[r2SCAN meta-GGA] rhombohedral NbTa3VC5 (R3m), neutral vanadium-on-niobium antisite, 40-atom cell: average outward displacement of the defect's nearest neighbors = -0.051 Å, maximum atomic displacement in the host lattice = 0.136 Å
[SevenNet-0 (machine-learned potential)] MgZrRuRh (F-43m): cell volume per atom = 16.5 Å3/atom